Calculated properties

ωB97M-V/SMD//B3LYP-D4 with 12 explicit outer waters run on aqueous [SrBr(H2O)7]⁺, square antiprismatic, singlet finished: total intrinsic atomic orbital (IAO) charge on the outer waters = 0.34 e
ωB97M-V/SMD//B3LYP-D4 with 12 explicit outer waters run on La(C2H3O2)(OH)(H2O)7⁺ (aq), capped square antiprismatic, singlet, ligand bound by 1 carboxyl O; ligand, in any protonation state: acetate finished: total intrinsic atomic orbital (IAO) charge on the outer waters = 0.12 e
ωB97M-V/SMD//B3LYP-D4 with 12 explicit outer waters run on [Rh(C5H7O2)(H2O)4]²⁺(aq), octahedral, singlet, ligand bound by 2 carbonyl O; ligand, in any protonation state: acetylacetonate finished: total intrinsic atomic orbital (IAO) charge on the outer waters = 0.58 e
ωB97M-V/SMD//B3LYP-D4 with 12 explicit outer waters run on Ti(C3H2O4)(H2O)4⁺ (aq), octahedral, doublet, ligand bound by 2 carboxyl O; ligand, in any protonation state: malonate finished: total intrinsic atomic orbital (IAO) charge on the outer waters = 0.47 e
ωB97M-V/SMD//B3LYP-D4 with 12 explicit outer waters run on [Ru(C2H8N2)2(OH)(H2O)]²⁺(aq), octahedral, doublet, ligand bound by 4 amine N; ligand, in any protonation state: ethylenediamine finished: total intrinsic atomic orbital (IAO) charge on the outer waters = 0.18 e